{"compound": "the second intermediate in the aqueous oxidation of the Ga-P bond of Ga(OH)2(H2O)-PH2 (a cluster model of GaP) by H2O2", "system": "2 further explicit waters, etchant at 1 mol/L, multistep oxidation; at this point: with the bond whole and a new group other than water on the metal", "method": "B3LYP-D4/C-PCM", "internuclear distance of the scissile Ga–P bond to the leaving group [Å]": 2.609}
{"compound": "intermediate formed when HO2⁻ oxidizes the Ga-P bond of the GaP model cluster Ga(OH)2(H2O)-PH2 in water", "system": "3 further explicit waters, etchant at 1 mol/L, multistep oxidation; at this point: with the bond whole and no new group other than water on the metal after the oxidant has split", "method": "B3LYP-D4/C-PCM", "internuclear distance of the scissile Ga–P bond to the leaving group [Å]": 2.391}